Al2B3N5 in R3m, -2.25% biaxial strain in the (0001) plane by LDA -> calculated Eg^dir 3.152 eV